compound & symmetry & case & theory & remark & result \\
\hline
iridium & - & complex formed by a monovacancy and a substitutional Mo impurity (VIr–MoIr), at the lowest point of the migration energy curve & DFT (PBEsol) & a rival form or path lies close; this method missed its lab check & relaxation volume -4.4 Å³ \\
180° polarization domain wall on (31$\bar{4}$0) in wurtzite-structure GaN & - & IDB* with kinks 3.5 u.c. apart, migration step = shift of the existing kinks, +1% biaxial strain ⊥ c & LDA on r²SCAN+rVV10 geometries & not checked against measurements & wall energy 364.8 mJ/m²; barrier for the whole wall to move one step 144.7 mJ/m² \\
single Mo adatom on α-cristobalite SiO2(101) with 2.4 OSiMe3 and 2.4 OH per nm² & - & prior to any reaction with the substrate & rev-vdW-DF2 & the same calculation in r2SCAN+rVV10 missed its lab check; an atom lies within the surface & binding energy against the free atom (positive if bound) 0.41 eV \\
α-Al2O3 & R-3c & C on O's site, charge -1, C2 symmetry & HSE06 at r²SCAN's lattice & - & mean distance from C to 2 Al neighbours (for the defect's C) 1.881 Å \\